Task: estimate the r2SCAN result for rhombohedral In2Hf3C2 [R-3m, rhombohedral].
Answer: heat of formation -0.75 eV/atom

Q: What does r2SCAN give for orthorhombic PdNiV2Ti4 [Pmmm, orthorhombic]?
A: The heat of formation is -0.22 eV/atom.

Task: estimate the r2SCAN result for triclinic Ru4Cr4La7SrO24 [P1, triclinic].
Answer: heat of formation -2.74 eV/atom

Q: What does r2SCAN give for Mn3Co2As5 [R-3m]?
A: The heat of formation is -0.34 eV/atom.

Q: What does r2SCAN give for PtSnSi [F-43m]?
A: The heat of formation is -0.29 eV/atom.

Q: What does r2SCAN give for marcasite-type CoSe2?
A: The heat of formation is -0.34 eV/atom.
In the lab, CoSe2 (Pa-3) shows a formation enthalpy of -105.5 kJ/mol (298.15 K, selected mean of calorimetric and electrochemical cell values).

Q: What does r2SCAN give for Th7Zr3O20 [P-1]?
A: The heat of formation is -4.01 eV/atom.

Task: estimate the r2SCAN+rVV10 result for monoclinic Bi3Sr3Ba4KTe3 [P2_1/m, monoclinic].
Answer: heat of formation -1.44 eV/atom